InGaZnO₄ (amorphous), Zn atom (bonded to 4 O; 2.42 Å from the defect) at interstitial H (charge +1; as a hydroxyl; nearest metals Zn at 2.4 Å, Ga at 2.5 Å, In at 2.8 Å, In at 2.9 Å and Zn at 2.9 Å) by DFT (r2SCAN) (remark: such values missed their lab check; a learned potential made the glass; includes a lasting rearrangement of the glass) -> quadrupole coupling C_Q of ⁶⁷Zn 18.7 MHz, field-gradient asymmetry η 0.41